Simulation summary

Task: estimate the PBEsol result for Sn4AuCo [R-3m].
Answer: volume 21.8 Å3/atom

Q: What does HSE06 give for the (100) NiCoZr4 surface [I422] (12.7 Å film)?
A: The density of states within about 0.2 eV of the Fermi energy is 0.879 states/eV per atom.

Q: What does GAM give for Rh2Zr2SbAs [P-4m2]?
A: The volume is 20.1 Å3/atom.

Q: What does PBEsol give for a neutral In-on-Ga antisite in In2Ga2S3Se3 [C2] (30-atom cell, from the pure elements)?
A: The formation energy is -0.02 eV.

Task: estimate the r²SCAN result for Ga2Mn2Y2B [C2/m].
Answer: volume 16.6 Å3/atom

Task: estimate the PET-OMat-S (machine-learned potential) result for Ir6Zr2HfSc3 [Cmmm].
Answer: bulk modulus B 167 GPa

Task: estimate the mBEEF result for Hf4N5 [I4/m] (remark: doubtful: it includes the strain energy of another functional's geometry).
Answer: ΔHf -1.81 eV atom⁻¹

Q: What does HSE06+D3(BJ) give for Te substituting for Se in AlSeAt [C2/m] (1 in 12)?
A: The calculated largest spacing between adjacent energy levels near the Fermi level is 1.912 eV and the calculated ε(lowest unoccupied) − ε(highest occupied) is 1.912 eV.

Q: What does PBEsol give for the point defect W_Ti in CuCo3TaTi [R3m] (1 in 4)?
A: The density of states within about 0.4 eV of the Fermi energy is 1.320 states/eV per atom.

Task: estimate the PET-OMat-S (machine-learned potential) result for PbSnNi4Yb2 [P4/mmm].
Answer: Debye characteristic temperature from elastic data 207.5 K

Q: What does HSE06 give for Ni13V2 [P-1]?
A: The density of states within about 0.4 eV of the Fermi energy is 0.720 states/eV per atom.

Q: What does r²SCAN give for In8FeY2 [Cmmm] (remark: not the ground state; doubtful)?
A: The density of states within about 0.4 eV of the Fermi energy is 0.493 states/eV per atom.